Calculated properties

compound  case  theory  shortest bond from adsorbate Cu to surface Al [Å]  shortest bond from adsorbate Cu to surface Cu [Å]  shortest bond from adsorbate O to surface Al [Å]  longest C-C bond length within the adsorbate [Å]  longest C-O bond length within the adsorbate [Å]  longest Cu-O bond length within the adsorbate [Å]
Cu(acac)2 adsorbed on Al/Cu-terminated η2-CuAl(001) (axes b < c < a)  acac: acetylacetonate  rev-vdW-DF2  2.44  2.45  1.80  1.51  1.32  2.18